Calculated properties

compound, symmetry, theory, theoretical energy band gap [eV]
ordered Ba2.5Sr0.5Ti2O7, "Amm2, #38", DSH, 4.45
FeCoPtNi5, Pmm2, HSEsol, 0.00